monoclinic hafnium oxide in #14, Ba_Hf-Nb_Hf, charge -2, spin 1/2, about C1 symmetry, nucleus: O with 3 Hf at 2.02 to 2.38 Å, 1 O at 2.32 Å and 1 Nb at 2.38 Å, 2.38 Å from the atom with the most spin by HSE → smallest-magnitude principal value of the ¹⁷O hyperfine tensor 0.79 MHz, ¹⁷O HFC principal value Aii (second largest in magnitude) 2.59 MHz, principal component of A(¹⁷O) with the largest absolute value -5.46 MHz, core correction A1c to the ¹⁷O Fermi-contact hyperfine coupling 0.52 MHz
alpha-alumina in #167, Mg_Al-Y_Al, charge +2, spin 3/2, about C1 symmetry, nucleus: O with 2 Al at 1.91 to 1.92 Å, 1 Mg at 2.00 Å, 1 Y at 2.12 Å and 1 O at 2.18 Å, 2.62 Å from the atom with the most spin by HSE → smallest-magnitude principal value of the ¹⁷O hyperfine tensor -5.93 MHz, ¹⁷O HFC principal value Aii (second largest in magnitude) -7.62 MHz, principal component of A(¹⁷O) with the largest absolute value -55.0 MHz, core correction A1c to the ¹⁷O Fermi-contact hyperfine coupling 13.9 MHz
monoclinic ZrO2 in P21/c, Y on Zr's site next to interstitial H, charge -1, spin 1/2, about C1 symmetry, nucleus: O with 4 Zr at 2.15 to 2.29 Å, 2.15 Å from the atom with the most spin by HSE (remark: this charge is never the stable one) → smallest-magnitude principal value of the ¹⁷O hyperfine tensor 6.19 MHz, ¹⁷O HFC principal value Aii (second largest in magnitude) 8.60 MHz, principal component of A(¹⁷O) with the largest absolute value -12.1 MHz, core correction A1c to the ¹⁷O Fermi-contact hyperfine coupling 3.12 MHz